Simulation summary

- bare NiAl(110), ordered monolayer of the carboxylic acid C7H5F9O2 (R-COOH → RCOO* + ½ H2, R = 1H,1H,2H,2H-perfluorohexyl), 3.46 molecules per nm², 2 per cell: BEEF-vdW on rev-vdW-DF2 geometries (remark: not checked against measurements) per-molecule reaction energy ΔEr (from the uncoated surface and gaseous reactant, ΔEr < 0 favorable) -1.73 eV, work function Φ of the uncoated substrate 4.91 eV
- 3C-silicon carbide, Na atom occupying a C lattice site (Na_{C}), +2 charge state, spin 1/2, Na relaxed off-center: r2SCAN + T-matrix (remark: not checked against measurements; the defect's scattering is probably a little low; a charged defect's resonance can depend on the cell's size; leaves out scattering by the defect's spin or reorientation; rough, as an atom is too loosely held to be harmonic) f_res,min from the phonon scattering phase shifts, sharp or broad resonance 1.7 THz
- α-cristobalite SiO2(101) with a single-silanol density of 4.9 nm⁻², loss peak (mostly the O-H stretch of hydrogen-bonded OH bonded to Si; the higher in wavenumber of 2 such) in the infrared difference spectrum (after less before, reacting groups only, field normal to the surface, 20 cm-1 line width) of the step Hf-O-H* + TiCl4 → Hf-O-TiCl3* + HCl (earlier: HfCl4 binds at O-H and loses Cl as HCl, then H2O replaces the grafted group's Cl with OH, releasing HCl (three times)), cell area 1.6 nm²: r2SCAN+rVV10 (remark: not checked against measurements; the product may have lower forms) infrared (IR) absorption intensity lost per simulation cell, as for one line of the same height 380 km/mol
- amorphous InGaZnO4 with 6.9 OH per nm², band of the rock of CH3 bonded to C (mixed with the C-C stretch of CH3 bonded to C; the 3rd highest in wavenumber of 3 such; 2 modes per cell) at the reacting site before the step O-H* + O-SiH2(NHtBu)* → (O)2SiH2* + tBuNH2 (earlier: SiH2(NHtBu)2 binds at O-H and loses NHtBu as tBuNH2), 1.2 nm² cell: PBEsol (remark: such values missed their lab check in r2SCAN+rVV10; one small patch, and a learned potential made the glass) intensity-weighted band center in the harmonic approximation 906 cm-1
- Zr(NEtMe)4 adsorbed on Si0.5Ge0.5(100), with OH on each dimer's Si and H on its Ge, on alternate sides of the row, coverage 0.41 per nm², reacted: ZrC12H33N4 (with H from the surface, on O): rev-vdW-DF2//r2SCAN+rVV10 (remark: not checked against measurements; one random arrangement of the alloy; other products may be lower) ΔE_ads, reactive, from the gas phase (exothermic < 0) -2.18 eV
- elementary step Ru(CO)5* + O* → Ru(CO)4* + CO2* on Ru(0001): optB88-vdW//rev-vdW-DF2 (remark: the same calculation in rev-vdW-DF2 missed its lab check; a ligand is bound by another atom than usual; the barrier may be far too high, as the path may not begin at the reactant's lowest pose; the path's real top is probably higher; only an estimate, as no saddle converged) energy barrier measured from the isolated adsorbed reactants 1.51 eV
- clean Mo(110) single-crystal surface, ordered monolayer of the carboxylic acid C12H24O3 (R-COOH → RCOO* + ½ H2, R = 11-hydroxyundecyl), 4.77 molecules per square nanometre, with 1 in the computational cell: rev-vdW-DF2 (remark: this kind of calculation missed its lab check; such changes were mostly too negative; a carboxylate has bent over, and binds through its carbon too) work function difference (coated minus uncoated) -0.31 eV
- GaN(10-10) slab whose top Ga atoms each carry one OH and whose top N atoms each carry one H, recoil ejection of OH from the surface, surface-normal impulse toward the vacuum on all of OH, linked to the slab by 1 O–Ga bond, its O located 0.48 Å below the uppermost atom, 0.99 nm² cell at 0 K: r²SCAN (remark: not checked against measurements) single-point removal energy of neutral OH with no geometry optimization 4.92 eV
- In-Ga-Zn oxide (amorphous, 5:1:3 metal atomic ratio), O atom (bonded to 2 In and 2 Zn at 1.97 to 2.06 Å), pristine structure from quench run 6: HSE06 on r2SCAN geometries (remark: such values missed their lab check; a learned potential made the glass) C_Q(¹⁷O) -2.05 MHz
- the reaction Al(CH3CH(CH2)CH3)(MeCp)* → Al(CH3CH(CH2)CH3)* + (MeCp)* on Al/Sc-terminated Al3Sc(111): rev-vdW-DF2 (remark: this method missed its lab check; no saddle, as the path falls straight to the products) maximum energy along the proposed reaction path, relative to the adsorbed reactant 0.11 eV
- InF3 + Si2Cl6 → In(SiCl3)F2 + SiCl3F (silylation, gas phase): transition-state theory with Eckart tunneling on PW6B95-D3(BJ)//ωB97X-D3(BJ) (remark: not checked against measurements) common logarithm of the high-pressure limiting rate coefficient in cm³ molecule⁻¹ s⁻¹ at 100 °C -15.9, common logarithm of the high-pressure limiting rate coefficient in cm³ molecule⁻¹ s⁻¹ at 200 °C -15.6, common logarithm of the high-pressure limiting rate coefficient in cm³ molecule⁻¹ s⁻¹ at 300 °C -15.4, common logarithm of the high-pressure limiting rate coefficient in cm³ molecule⁻¹ s⁻¹ at 400 °C -15.3
- β-silicon nitride, K atom occupying a Si lattice site (K_{Si}), q = -3, K displaced from the lattice site on relaxation, similar to a vacancy–interstitial complex: PBEsol (partly with r2SCAN force constants) + T-matrix (remark: not checked against measurements; the defect's scattering is probably a little low; a charged defect's resonance can depend on the cell's size; this method makes the pure crystal's conductivity far too high; rough, as a distortion around the defect is nearly unstable) f_res,min from the phonon scattering phase shifts, sharp or broad resonance 2.8 THz